Simulation summary

The neutral O vacancy (site 3 of 3) in orthorhombic sodium tantalum oxide (space group #63) (40-atom cell) was studied in DFT (r2SCAN), where its avg. 1NN radial relaxation around the defect (+ outward, − inward) equals 0.097 Å and its maximum host-atom displacement equals 0.270 Å. Within rev-vdW-DF2, a neutral Si self-interstitial in tetragonal GeRh2SiSr2 (space group #99) (24-atom cell, from the pure elements) (remark: doubtful: it includes the strain energy of another functional's geometry) is found to have a formation energy E_f of -0.24 eV. Rh substituting for Hf in 1T-HfTe2 (space group P-3m1) (1 in 9) was studied in DFT-LDA, where its average DOS within approximately ±0.4 eV of the Fermi level equals 0.270 states/eV per atom. The (001) face of monoclinic MoNbW (space group #12) (9.0 Å film) was studied in DFT (r2SCAN), where its average DOS within approximately ±0.2 eV of the Fermi level equals 0.738 states/eV per atom. Within AM05, monoclinic NiSiSnSr (space group #6) (remark: doubtful: it includes the strain energy of another functional's geometry) is found to have a mixing enthalpy with respect to Cmcm SrNiSi2 and Cmcm SrNiSn2 of 57.18 meV per atom. Sr2CaAg2Al7 (space group C2/m) was studied in DFT (PBEsol), where its average DOS within approximately ±0.4 eV of the Fermi level equals 0.410 states/eV per atom. Within DFT-LDA, a neutral Te-on-Sn antisite in trigonal GeSnTe3 (space group #162) (30-atom cell, from the pure elements) is found to have a formation energy E_f of 0.81 eV. Ir replacing Si in naquite (iron monosilicide) (6.25% Ir) was studied in BLYP (remark: doubtful: the moment doesn't fit the electron count, so bands are partly filled on this k-mesh), where its net magnetic moment of the simulation cell (spin only) equals 13.89 μB and its highest spin magnetic moment among all atomic sites equals 1.903 μB. Hf replacing Mn in cubic manganese aluminum (space group #221) (1 in 16) was studied in DFT (PBEsol), where its average DOS within approximately ±0.4 eV of the Fermi level equals 0.902 states/eV per atom, its spin polarization near the Fermi level equals -68.33 % and its highest spin magnetic moment among all atomic sites equals 2.418 μB. Ti2FeIr2PdGa2 (space group P-4m2) was studied in hybrid DFT (HSE06), where its average DOS within approximately ±0.4 eV of the Fermi level equals 0.321 states/eV per atom. Within optB88-vdW, a neutral Al-on-Pd antisite in Ca3Pd4Al4 (space group I-42m) (33-atom cell, from the pure elements) (remark: doubtful: it includes the strain energy of another functional's geometry) is found to have a formation energy E_f of 1.30 eV. The neutral Bi vacancy (site 1 of 2) in tetragonal Bi5La8Si (space group #82) (28-atom cell) was studied in DFT (PBEsol), where its average DOS within approximately ±0.4 eV of the Fermi level equals 0.990 states/eV per atom. Within optPBE-vdW, HfZr19Ga12O4 (space group Amm2) is found to have an average DOS within approximately ±0.4 eV of the Fermi level of 0.623 states/eV per atom. Within DFT (PBEsol), S replacing Cl in trigonal Cl6CrNa3 (space group #163) (1 in 24) is found to have a net magnetic moment of the simulation cell (spin only) of 11 μB and a highest spin magnetic moment among all atomic sites of 2.745 μB. Within DFT (r2SCAN), Sr2Cu3Ga4Ge (space group P-4m2) is found to have an average DOS within approximately ±0.4 eV of the Fermi level of 0.372 states/eV per atom. The (110) face of tetragonal Ir4Ti4Zr5 (space group #87) (14.9 Å film) was studied in DFT (r2SCAN), where its average DOS within approximately ±0.2 eV of the Fermi level equals 0.923 states/eV per atom. Cd replacing Ga (site 4 of 4) in tetragonal Ga7N2P5 (space group #119) (14.3% Cd) was studied in DFT (r2SCAN) (remark: doubtful), where its net magnetic moment of the simulation cell (spin only) equals 0.204 μB and its highest spin magnetic moment among all atomic sites equals 0.123 μB. Ni replacing Al (site 1 of 3) in trigonal AgAl5 (space group #164) (1 in 20) was studied in r2SCAN+rVV10, where its substitution energy equals -0.77 eV. Within TM, monoclinic S2Se2Ti5 (space group #12) (remark: doubtful: it includes the strain energy of another functional's geometry) is found to have a formation enthalpy of -1.27 eV atom⁻¹. Within SevenNet-0 (machine-learned potential), the (11-20) face of hexagonal CSY2 (space group #194) (3.7 Å film) is found to have a γ_surf of 1.11 J/m^2. Within DFT-LDA, Sn replacing Sb in orthorhombic SbSc2Se (space group #62) (1 in 8) is found to have an average DOS within approximately ±0.4 eV of the Fermi level of 0.503 states/eV per atom. The (010) face of monoclinic Co2Sn3Y3 (space group #12) (6.5 Å film) was studied in hybrid DFT (HSE06), where its vacuum work function equals 4.16 eV. Within PET-MAD-S 1.6 (machine-learned potential), hexagonal HfInIr (space group #189) is found to have a lowest zone-center optical phonon frequency (negative if imaginary) of 86.42 cm⁻¹. The (001) surface of Sc2SiSe (space group Cmcm) (3.7 Å film) was studied in DFT (r2SCAN), where its γ_surf equals 1.25 J/m^2.